With hybrid DFT (HSE06), we obtain for F₆Na₂RbSc (No. 161) a calculated band gap of 8.71 eV. Calculations on Cs3CuF5 (C2/c) with DFT (r2SCAN) yield a density of 4.35 g/cm³, an energy above competing phases of 122 meV/atom and a cohesive energy of 3.64 eV/atom. Calculations on LuO₆Ra₂Ta (No. 225) with DFT (r2SCAN) yield a volume of 15.2 Å³/atom. With DFT (r2SCAN), we obtain for pyrolusite (manganese dioxide) a density of 5.25 g/cm³, an energy above competing phases of -101 meV/atom and a cohesive energy of 4.98 eV/atom. Measurements on it find a density of 5 g/cm³ (pyrolusite (beta, rutile type), approximate value) and a cohesive energy of 4.4716 eV per atom (tetragonal, 0 K). Calculations on Sc2Al2CO4 (R3m) with hybrid DFT (HSE06) yield a calculated band gap of 2.37 eV. Calculations on LaTh2PS4 (Pna21) with r2SCAN+rVV10 yield a density of 6.65 g/cm³ and a cohesive energy of 6.30 eV/atom. With DFT (r2SCAN), we obtain for KSr2ScSe4 (P2/c) a formation energy of -2.05 eV/atom. With DFT (r2SCAN), we obtain for Co₂LiSe₂ (No. 139) a volume of 18.0 Å³/atom.